Computed values

compound & symmetry & case & functional & remark & result \\
\hline
Fe₃Co₃PdNi₉ & Pm & substitutional Au impurity at the Co site (AuCo) (next to 1 Co, 2 Fe, 7 Ni and 2 Pd), 1-in-6 replacement & DFT (r2SCAN) & - & substitutional energy 0.47 eV \\
NaTl2AlF6 & Fm-3m & (110) surface, 5.9 Å film & HSEsol+SOC & doubtful: it includes the strain energy of another functional's geometry & surface energy per unit area 0.33 J/m^2 \\
Ta₂Nb₄C₃N₃ & P3̄m1 & substitutional O impurity at the N site (ON) (next to 6 Ta), 1-in-12 replacement & DFT (r2SCAN) & - & D(E) averaged from about 0.4 eV below to about 0.4 eV above EF 0.307 states/eV per atom \\
Sc₂AgGa & P4/mmm & - & DFT (LDA) & - & calculated energy band gap 0.00 eV \\
SnZnSSe & R3m & - & rev-vdW-DF2 & - & hole eff. mass (directional harmonic avg.) 0.421 m0 \\
CdHg₂SeTe₂ & Cmc2₁ & - & Stillinger-Weber (force field) & - & atomic volume 31.7 A^3/atom \\
CuC4N2H4Cl2 & C2/m & sheet, 3 layers & HISS & - & ionization energy 7.46 eV \\
Pt₈Te & I4/mmm & (0 0 1)-oriented surface, t_film = 5.9 Å & PET-OMat-S (machine-learned potential) & - & surface energy per unit area 1.42 J/m^2 \\
Mn2Ga & Fmmm & - & SevenNet-l3i5 (machine-learned potential) & - & atomic volume 13.5 A^3/atom \\
Be₂SnSiAs₄ & I4̄ & substitutional Bi impurity at the As site (BiAs), dopant: Bi, 5% & WC & - & calculated widest DOS gap near the Fermi level EF 0.535 eV; calculated ε(lowest unoccupied) − ε(highest occupied) 0.535 eV \\
Ti3GaN2 & P63/mmc & C substituting for N, 1 in 16 & DFT (PBEsol) & - & substitutional energy 1.72 eV \\
V3Fe2 & P4/mmm & - & DFT (r2SCAN) & doubtful: two programs disagree under PBEsol & magnetization M 0.26 Bohr magnetons per atom \\
Sr2PbSnO6 & P21/c & - & MACE-MPA-0+D3(BJ) (machine-learned potential) & - & wavenumber of the lowest-lying optical phonon at the Brillouin zone centre (negative if imaginary) 73.67 cm-1 \\
TiNi₈ & I4/mmm & - & SevenNet-0 (machine-learned potential) & - & compression modulus 201 GPa \\
spinel GeCu₂O₄ & I4₁/amd & substitutional Ga impurity at the Ge site (GaGe), 1-in-4 replacement & hybrid DFT (HSE06) & doubtful: the run may have ended in a false, metastable or unconverged electronic or spin state & calculated ε(lowest unoccupied) − ε(highest occupied) 0.000 eV; total spin moment ms of the cell 0.000 Bohr magnetons; largest local magnetic moment (spin contribution) 0.714 Bohr magnetons \\
CuB₄O₇ & Cmcm & substitutional Ge impurity at the B site (GeB) (site 2 of 2), 1-in-16 replacement & DFT (r2SCAN) & - & calculated widest DOS gap near the Fermi level EF 3.175 eV; calculated ε(lowest unoccupied) − ε(highest occupied) 0.000 eV \\
Zr₃TaSi₄C₈ & P1 & - & SevenNet-l3i5 (machine-learned potential) & - & formation enthalpy -0.14 eV per atom \\
Hf₂S₃Se & P2₁/m & - & rVV10 & doubtful & average electron effective mass 0.56 m0 \\
Ti3Co2Au3 & P-62m & Cd substituting for Au, 1 in 9 & optB88-vdW & doubtful: it includes the strain energy of another functional's geometry & substitutional energy 0.42 eV \\
Zn2Sn2SiGeO10 & C2 & - & DFT (LDA) & doubtful: it includes the strain energy of another functional's geometry & enthalpy of mixing ΔH_mix from the C2/c end members ZnSnGeO₅ and ZnSnSiO₅ 4.003 meV per atom \\
Sb₄SeTe₅ & Imm2 & (1 0 0)-oriented surface, t_film = 4.3 Å & WC & doubtful & D(E) averaged from about 0.2 eV below to about 0.2 eV above EF 0.361 states/eV per atom \\
HfZr₂SnS₈ & P3m1 & substitutional Br impurity at the S site (BrS) (site 1 of 8), 1-in-24 replacement & HSE06+D3(BJ) & doubtful & calculated widest DOS gap near the Fermi level EF 1.335 eV; total spin moment ms of the cell 0.500 Bohr magnetons; largest local magnetic moment (spin contribution) 0.056 Bohr magnetons \\
Nb₁₁W₅ & Pm3̄m & neutral Nb vacancy (VNb) (next to 3 Nb and 5 W), calculated in a cell of 32 atoms & DFT (r2SCAN) & - & average nearest-neighbor outward relaxation at the defect site -0.088 angstrom; maximum host-atom displacement 0.179 angstrom \\
C54 TiSi₂ & Fddd & substitutional Mg impurity at the Ti site (MgTi), dopant: Mg, 6.25% & DFT (PBEsol) & - & D(E) averaged from about 0.4 eV below to about 0.4 eV above EF 0.356 states/eV per atom \\
BaCaLaN2 & P2/m & - & vdW-DF-cx & doubtful: it includes the strain energy of another functional's geometry & enthalpy of mixing ΔH_mix from the R3̄m end members Ca₂LaN₂ and Ba₂LaN₂ 10.17 meV per atom \\
NiCu₂Al₃ & P4/mmm & substitutional Co impurity at the Cu site (CoCu), 1-in-8 replacement & DFT (PBEsol) & - & substitutional energy -1.09 eV \\
Zr2AgAl & I4/mmm & - & DFT (r2SCAN) & - & formation enthalpy -0.25 eV per atom \\
HfGaTl₂ & Fmmm & - & BEEF-vdW & - & atomic volume 22.8 A^3/atom \\
In2AlN3 & P-3m1 & (10-10) surface, 8.2 Å film & r2SCAN+D3(BJ)-ATM & - & work function Φ 5.11 eV \\
LiLa₂FeO₆ & R3̄ & substitutional Au impurity at the Li site (AuLi), 1-in-4 replacement & SCAN+rVV10 & not the ground state & total spin moment ms of the cell 14 Bohr magnetons; largest local magnetic moment (spin contribution) 3.202 Bohr magnetons \\
Sc₃HfCu₂ & P4/mmm & (1 1 0)-oriented surface, t_film = 4.5 Å & DFT (r2SCAN) & - & surface energy per unit area 1.31 J/m^2 \\
Cu2MoCl6 & R-3 & - & r2SCAN+D3(BJ) & - & D(E) averaged from about 0.2 eV below to about 0.2 eV above EF 0.489 states/eV per atom; electron spin polarization in an energy window around EF 99.95 %; largest local magnetic moment (spin contribution) 2.035 Bohr magnetons \\